Simulation summary

We ran PBEsol on Ir substituting for Co (next to 4 Mn and 8 Ni) in MnFeCo2Ni4 (P4/mmm) (1 in 8) and found that its density of states within about 0.4 eV of the Fermi level is 1.070 states/eV per atom, its spin polarisation near the Fermi level is -7.92 % and its largest spin moment on one atom is 2.823 μB.
When ThZr2O6 (C2/m, No. 12) is calculated with HSE06, the theoretical band gap is 6.14 eV.
We ran r2SCAN+rVV10 on an α-Ga2O3(11-20) slab (R-3c, No. 167) (5.0 Å film) and found that its electron affinity is 5.06 eV. As measured, Ga2O3 (β) has an electron affinity of 4 eV (bulk).
We ran PBEsol on a Ru5Rh(11-20) slab (P-6m2, No. 187) (6.7 Å film) and found that its density of states within about 0.2 eV of the Fermi level is 1.375 states/eV per atom.
When the point defect V(Ru)^0 in TaRuCoGa (F-43m, No. 216) (32-atom cell) is calculated with PBEsol, the density of states within about 0.4 eV of the Fermi level is 0.577 states/eV per atom, the spin polarisation near the Fermi level is 37.87 %, the net spin moment of the cell is 5.849 μB and the largest spin moment on one atom is 0.774 μB.
We ran r2SCAN+D3(BJ) on Tl substituting for Cd (site 3 of 5) in Cd5ZnS5Te (P3m1) (1 in 20) (remark: doubtful: the moment doesn't fit the electron count, so bands are partly filled on this k-mesh) and found that its theoretical gap between filled and empty levels is 0.000 eV.
When the point defect Ir(Pt) in PtSi2 (Pnnm, No. 58) (1 in 8) is calculated with HSE06, the density of states within about 0.4 eV of the Fermi level is 0.252 states/eV per atom.
When RbCu4Se3 (P4/mmm) is calculated with optB88-vdW, the density of states within about 0.4 eV of the Fermi level is 0.496 states/eV per atom.
When a PuRu2Si2(100) slab (I4/mmm, No. 139) (8.2 Å film) is calculated with PBEsol (remark: doubtful: the result may have an error that comes from the set-up or the analysis), the largest spin moment on one atom is 4.967 μB.
When the point defect Ge(Sb) in Nb2CSb (R-3m, No. 166) (1 in 13) is calculated with optB88-vdW, the density of states within about 0.4 eV of the Fermi level is 0.656 states/eV per atom.
We ran HSE06 on the point defect Al(i)^0 in Al6As5Sb (C222, No. 21) (24-atom cell, from the pure elements) (remark: doubtful: it includes the strain energy of another functional's geometry) and found that its formation energy is 3.51 eV.
We ran SG4 on a Ti3Rh2Pt2(001) slab (C2/m, No. 12) (12.6 Å film) and found that its surface energy is 2.36 J/m².
When Cs4BeP2 (R-3m, No. 166) is calculated with MS2, the volume is 40.5 Å³ per atom.
We ran vdW-DF2 on ordered Y3LiCu5Sn1.5Ge4.5 (P2, No. 3) (far pair) and found that its density of states within about 0.4 eV of the Fermi level is 0.333 states/eV per atom.
When NaZn2AlSeS3 (Cm, No. 8) is calculated with r2SCAN, the volume is 21.8 Å³ per atom.
We ran HSE06 on the point defect Si(O) in cassiterite (SnO2) (1 in 16) and found that its theoretical widest gap near the Fermi level is 1.700 eV and its theoretical gap between filled and empty levels is 0.854 eV. In experiments on undoped SnO2 (tetragonal, P42/mnm), the band gap is 3.6 eV.